Computed values

Compound	Symmetry	System	Functional	T_N from exchange constants fitted to spin-configuration energies [K]	experimental value
Ca4MnO5	#166	transition: Néel	r2SCAN+U fit to orders, Monte Carlo	86	-
VSiO3	#148	transition: Néel	r2SCAN fit to orders, Monte Carlo	769	-
Mn3Pd2F10	#58	-	r2SCAN+U fit to orders, Monte Carlo	209	-
MnSO3	#148	-	r2SCAN+U fit to orders, Monte Carlo	30	-
Rb2MnBr4	I4/mmm	-	r2SCAN+U+rVV10 fit to orders, Monte Carlo	42	-
Rb3Mn4CuP4	#139	transition: Néel	r2SCAN fit to orders, Monte Carlo	555	-
CsCoF4	P4/mbm	-	r2SCAN+U fit to orders, Monte Carlo	216	-
Cs2MnCl4	I4/mmm	-	r2SCAN+U+rVV10 fit to orders, Monte Carlo	41	Néel temperature = 52 K (tetragonal)